Calculations on substitutional nitrogen on the oxygen site in β-Ga₂O₃ (-1 charge state, 4-fold coordinated O site, Cs symmetry) with RPBE at r2SCAN's lattice yield a shortest N–Ga bond length at the defect of 1.846 Å.

Calculations on Ga on In's site next to N on O's site in bixbyite In2O3 [Ia-3] (charge -1, C1 symmetry) with HSE06 at r2SCAN's lattice yield a bond length r(N–Ga) in the defect centre of 1.975 Å.